First-principles data

a shorted capacitor of wurtzite Al0.67Sc0.33N (0001) between Ru-ended RuAl(001) electrodes, 8 cation planes thick, ordered alloy with zigzag chains of the rarer cation, CsCl-type RuAl strained to fit the film, abrupt single-domain model, polarized from bottom to top, with one N moved from the film's outermost layer into the electrode at the top interface, one per 83 Å², neutral cell by PBEsol on r²SCAN+rVV10 geometries (remark: not checked against measurements; the electrode is strained by up to 5.5%) -> energy to remove that N from the film and insert it into the electrode 2.60 eV
parallel-plate capacitor of wurtzite-type Al0.67Sc0.33N(0001) with both Al(111) plates grounded, 8 cation planes thick, ordered alloy with zigzag chains of the rarer cation, fcc Al strained to fit the film, abrupt single-domain model, polarized from bottom to top, with one N moved from the film's outermost layer into the electrode at the bottom interface, one per 55 Å², neutral cell by r²SCAN+rVV10 (remark: not checked against measurements; an electrode reconstructed) -> energy to remove that N from the film and insert it into the electrode 1.77 eV, number of electrons donated by the defect to the bottom electrode's own atoms (Bader analysis) -1.69, defect-to-top-electrode electron transfer (Bader, electrode atoms only) 0.04, q_Bader of the moved N -2.45 e, penetration depth of the moved N into the electrode, measured from its first metal plane 0.55 Å